First-principles data

r2SCAN run on strontium titanate (SrTiO3) (R3m, No. 160) (remark: doubtful: it includes the strain energy of another functional's geometry) finished: relative energy E_rel (reference: P4mm structure) = -0.460 meV per atom